Simulation summary

## Fr2RuF6 (francium ruthenium fluoride) [P-3m1, No. 164], neutral Fr monovacancy, pure-element reservoirs, 27-atom supercell
PBEsol results
remark: doubtful: the cell isn't fully relaxed
formation energy: 3.48 eV

## Sn4Si3Ge5 [P3m1], neutral Sn-on-Si antisite (site 1 of 3), 36-atom cell, from the pure elements
PBEsol results
formation energy: 0.15 eV